Simulation summary

When cubic ZnTe (+2.4% uniaxial strain along [110]) is calculated with r2SCAN, the ρ is 5.554 g/cc, the mean nearest-neighbour (NN) spacing is 2.648 Å, the shortest Te–neighbor distance in the first coordination shell is 2.648 Å, the maximum distance from Te to its first-shell neighbors is 2.665 Å and the avg. transverse strain εT is -0.652 %. Experimentally, unstrained ZnTe (zincblende, F-43m) has a density of 5.64 g/cm³.
We ran r2SCAN on Ti4PtAg (P4/mmm, No. 123) and found that its ρ is 8.247 g/cc, its mean nearest-neighbour (NN) spacing is 2.768 Å, its unit cell dimension a is 3.075 Å, its unit-cell parameter c is 10.53 Å and its average of the 12 shortest interatomic distances from the Pt site is 2.837 Å.
We ran r2SCAN on cubic antiperovskite Ba3SnO and found that its ρ is 5.548 g/cc, its mean nearest-neighbour (NN) spacing is 2.961 Å, its unit cell dimension a is 5.470 Å and its average of the 2 shortest interatomic distances from the Ba site is 2.735 Å. In the lab, Ba3SnO (Pm-3m) shows a = 5.448 Å (antiperovskite).
We ran r2SCAN on Sc2Pd2HgAu (Amm2, No. 38) and found that its ρ is 10.78 g/cc, its mean nearest-neighbour (NN) spacing is 2.815 Å, its unit cell dimension a is 4.933 Å, its cell length b is 4.937 Å, its unit-cell parameter c is 8.858 Å and its average of the 10 shortest interatomic distances from the Hg site is 2.906 Å.
We ran PBEsol on CaMn2As2 (P21/m, No. 11) (remark: doubtful) and found that its ρ is 5.790 g/cc, its mean nearest-neighbour (NN) spacing is 2.515 Å, its unit cell dimension a is 6.874 Å, its cell length b is 3.603 Å, its unit-cell parameter c is 6.979 Å and its ∠(a, c) of the conventional cell is 95.82 degrees.
We ran r2SCAN on NaCaCdInBr6 (R3, No. 146) and found that its ρ is 3.987 g/cc, its mean nearest-neighbour (NN) spacing is 2.864 Å, its unit cell dimension a is 7.585 Å, its unit-cell parameter c is 19.31 Å, its mean Ca–neighbor distance (6 nearest neighbors) is 2.892 Å and its mean Cd–neighbor distance (6 nearest neighbors) is 2.796 Å.
When GeTe (P3m1, No. 156) is calculated with r2SCAN+rVV10, the ρ is 5.417 g/cc, the mean nearest-neighbour (NN) spacing is 2.750 Å, the unit cell dimension a is 3.942 Å, the unit-cell parameter c is 4.562 Å and the average of the 3 shortest interatomic distances from the Te site is 2.750 Å. Experiment gives GeTe (R3m) a density of 6.2 g/cm³.
We ran r2SCAN on K2ScInI4Br2 (P-1, No. 2) and found that its ρ is 3.681 g/cc, its mean nearest-neighbour (NN) spacing is 2.946 Å, its unit cell dimension a is 7.622 Å, its cell length b is 8.238 Å, its unit-cell parameter c is 8.331 Å and its average of the 7 shortest interatomic distances from the K site is 3.615 Å.
When Si2SeS3 (P21) is calculated with HSE06+D3, the ρ is 2.557 g/cc, the mean nearest-neighbour (NN) spacing is 2.149 Å, the unit cell dimension a is 6.028 Å, the cell length b is 7.881 Å, the unit-cell parameter c is 6.540 Å and the ∠(a, c) of the conventional cell is 104.7 degrees.
We ran r2SCAN on HfTi2C3 (P3m1) and found that its ρ is 6.584 g/cc, its mean nearest-neighbour (NN) spacing is 2.110 Å, its unit cell dimension a is 3.696 Å, its unit-cell parameter c is 13.23 Å and its average of the 4 shortest interatomic distances from the Ti site is 2.126 Å.
When YCuTe2O8 (P-1, No. 2) is calculated with PBEsol, the ρ is 6.026 g/cc, the mean nearest-neighbour (NN) spacing is 1.948 Å, the unit cell dimension a is 5.073 Å and the average of the 6 shortest interatomic distances from the Te site is 2.001 Å.
We ran r2SCAN on Ti2VGeSi5 (C2, No. 5) and found that its ρ is 4.823 g/cc, its mean nearest-neighbour (NN) spacing is 2.540 Å, its unit cell dimension a is 4.671 Å, its cell length b is 8.152 Å, its unit-cell parameter c is 6.506 Å and its ∠(a, c) of the conventional cell is 90.06 degrees.
We ran r2SCAN on SrBaF4 (R-3m) and found that its ρ is 4.636 g/cc, its mean nearest-neighbour (NN) spacing is 2.541 Å, its unit cell dimension a is 4.242 Å, its unit-cell parameter c is 20.76 Å and its average of the 8 shortest interatomic distances from the Ba site is 2.646 Å.
We ran HSE06 on BaSr2CaTe4 (Cmmm, No. 65) and found that its ρ is 4.758 g/cc, its mean nearest-neighbour (NN) spacing is 3.297 Å, its unit cell dimension a is 9.483 Å, its cell length b is 13.40 Å, its unit-cell parameter c is 4.739 Å and its mean Ba–neighbor distance (6 nearest neighbors) is 3.465 Å.
When Ba2InO3Cl (P4/nmm, No. 129) is calculated with r2SCAN, the ρ is 5.804 g/cc, the mean nearest-neighbour (NN) spacing is 2.421 Å, the unit cell dimension a is 4.238 Å, the unit-cell parameter c is 15.06 Å and the average of the 5 shortest interatomic distances from the In site is 2.137 Å.
We ran r2SCAN on Zr3HfAl8 (P3m1, No. 156) and found that its ρ is 5.295 g/cc, its mean nearest-neighbour (NN) spacing is 2.761 Å, its unit cell dimension a is 5.266 Å, its unit-cell parameter c is 8.722 Å and its average of the 16 shortest interatomic distances from the Zr site is 3.135 Å.